First-principles data

| formula | space group | case | theory | result |
|---|---|---|---|---|
| tetragonal MnGe$_4$Se$_2$Te$_3$ | I4mm | [001] axis strained uniaxially by +2% | DFT (PBE) | calculated energy band gap 0.00 eV |
| monoclinic ZrNiGe$_2$Si$_2$ | C2 | - | DFT (PBE) | volume per atom 16.2 A^3/atom |
| rhombohedral Pb$_5$As | R32 | - | DFT (PBEsol) | density of states N(E) averaged over approximately E$_F$ ± 0.2 eV 0.522 states/eV per atom |
| orthorhombic Fe$_2$CoNi | Pmm2 | - | DFT (PBEsol) | volume per atom 10.9 A^3/atom |